Computed values

| Formula | Case | Theory | Result |
|---|---|---|---|
| Hf$_{0.5}$Zr$_{0.5}$O$_2$ (Pca2₁) doped with Ti at 6.25% of the cation sublattice | Hf$_{15}$Zr$_{15}$Ti$_2$O$_{64}$ SQS supercell, one configuration, matched to the polar phase's (001) plane at +2% biaxial strain, own lowest-energy orientation | r²SCAN+rVV10 | effective coordination of Ti atoms 5.4; average bond distance of Ti to its bonded neighbors 1.983 Å; effective coordination of Hf atoms 6.5; average bond distance of Hf to its bonded neighbors 2.132 Å; effective coordination of Zr atoms 6.6; average bond distance of Zr to its bonded neighbors 2.148 Å |
| P21/c monoclinic phase of HfO$_2$ with Ti dopants occupying 6.25% of cation sites | Hf$_{30}$Ti$_2$O$_{64}$ SQS supercell, one configuration, matched to the polar phase's (001) plane at -3% biaxial strain, own lowest-energy orientation | r²SCAN+rVV10 | effective coordination of Ti atoms 5.9; average bond distance of Ti to its bonded neighbors 1.989 Å; effective coordination of Hf atoms 6.6; average bond distance of Hf to its bonded neighbors 2.097 Å; effective coordination of O atoms 3.4; average bond distance of O to its bonded neighbors 2.089 Å |